Mg4GaSn5 in P4/mmm, +1% uniaxial strain along [110]
functional: PET-OMAD-S (machine-learned potential)
strain energy per atom: 0.112 meV/atom
stress along the uniaxial loading direction (positive for tension): 0.146 GPa

scheelite SrWO<sub>4</sub> in I4<sub>1</sub>/a, -3.6% biaxial strain parallel to (110)
functional: PET-OMAD-S (machine-learned potential)
strain energy per atom: 11.70 meV/atom
mean in-plane stress (negative in compression): -3.252 GPa

trigonal Ni<sub>5</sub>AgIn<sub>9</sub> in P31m, +1% biaxial strain parallel to (0001)
functional: MACE-MPA-0 (machine-learned potential)
strain energy per atom: 1.814 meV/atom
mean in-plane stress (negative in compression): 1.504 GPa

2H-AgAlO<sub>2</sub>, sheared by +2.4% between the [11-20] and [1-100] axes
functional: PET-OMat-S (machine-learned potential)
strain energy per atom: 2.108 meV/atom
shear component of the stress tensor: 2.467 GPa

tetragonal Na<sub>4</sub>TeO<sub>5</sub> in I4, +1% biaxial strain parallel to (110)
functional: r2SCAN meta-GGA
strain energy per atom: 0.876 meV/atom
mean in-plane stress (negative in compression): 1.079 GPa

monoclinic Cs<sub>2</sub>Hg<sub>2</sub>Te<sub>3</sub> in C2/m, sheared by +3% between the [100] and [010] axes
functional: PET-OMat-S (machine-learned potential)
strain energy per atom: 0.762 meV/atom
shear component of the stress tensor: 0.182 GPa

monoclinic Cu<sub>2</sub>CdSnSeTe<sub>3</sub> in Cm, [100] axis strained by -3%, remaining dimensions unchanged
functional: MACE-MPA-0 (machine-learned potential)
strain energy per atom: 5.799 meV/atom
stress along the uniaxial loading direction (positive for tension): -2.112 GPa

rhombohedral Hg<sub>4</sub>ZnSeTe<sub>4</sub> in R3m, -1% uniaxial deformation along [0001]
functional: Stillinger-Weber (force field)
strain energy per atom: 0.492 meV/atom
stress along the uniaxial loading direction (positive for tension): -0.501 GPa

Cu3Au-type PtCu<sub>3</sub>, +1% biaxial strain parallel to (110)
functional: PET-MAD-S 1.6 (machine-learned potential)
strain energy per atom: 2.375 meV/atom
mean in-plane stress (negative in compression): 3.025 GPa

NaLa2TaO6 in P21/c, +0.8% biaxial strain in the (100) plane
functional: PET-OMat-S (machine-learned potential)
strain energy per atom: 1.138 meV/atom
mean in-plane stress (negative in compression): 1.541 GPa

hexagonal SiSn in P6<sub>3</sub>mc, ε<sub>biax</sub> = +3% in the (0001) plane, all other strains zero
functional: GFN1-xTB (tight binding)
strain energy per atom: 21.07 meV/atom
mean in-plane stress (negative in compression): 3.860 GPa

AlGa2N3 in Cmc21, -4.5% uniaxial strain along [001]
functional: PET-OMAD-S (machine-learned potential)
strain energy per atom: 22.91 meV/atom
stress along the uniaxial loading direction (positive for tension): -14.13 GPa